We ran DFT-r2SCAN on Y-doped InP (F-43m, 6.25% of In sites substituted, 1.2×10²¹ cm⁻³) (periodic supercell, dopant charge state q = 0, undoped r2SCAN+rVV10 cell parameters, site point group -43m) (remark: not checked against measurements) and found that its average distance from Y to its nearest neighbors is 2.673 Å, its shift of Y away from its nominal lattice site is 0.00 Å and its average distance from the original host atom to its nearest neighbors before substitution is 2.549 Å.